First-principles data

At the HISS level, interstitial H near the interface of amorphous SiO2 on β-Ga2O3(010) (3.4 Å into the amorphous SiO2 from interface 1, bonded to 1 O at charge +1, bonded to 1 Si at charge -1) (remark: one site in one model; one charge is only metastable; its depth differs with its charge; the same calculation in HSE06 missed its lab check) shows a charge transition level (CTL) +1/0 with the β-Ga2O3 VBM set to zero of 6.59 eV.